{"formula": "3C-SiC", "sg": "F-43m, No. 216", "case": "tungsten atom occupying a carbon lattice site (W_C), 1×10²⁰ cm⁻³ defects in the +4 charge state, W displaced on relaxation into an interstitial–vacancy-like pair, without phonon–carrier scattering", "xc": "PBEsol (partly with r2SCAN force constants) + T-matrix and Boltzmann transport", "remark": "the same calculation in r2SCAN missed its lab check on dopants that give free carriers", "mean rate of pure mass-difference scattering of phonons by defects at 2 THz [ns⁻¹]": 4.8, "mean rate of pure mass-difference scattering of phonons by defects at 3 THz [ns⁻¹]": 72, "mean rate of pure mass-difference scattering of phonons by defects at 4 THz [ns⁻¹]": 790, "mean rate of pure mass-difference scattering of phonons by defects at 6 THz [ns⁻¹]": 110, "mean rate of pure mass-difference scattering of phonons by defects at 8 THz [ns⁻¹]": 66, "mean rate of pure mass-difference scattering of phonons by defects at 12 THz [ns⁻¹]": 94}